rev-vdW-DF2 predicts that RbNb₂O₅ (Cmmm) (-0.75% biaxial strain in the (001) plane) has a mean atomic volume of 12.7 Å³ per atom.
PET-OMat-S (machine-learned potential) gives Fe3CdSn (R3m) (+0.75% biaxial strain in the (0001) plane) a mean atomic volume of 16.2 Å³ per atom.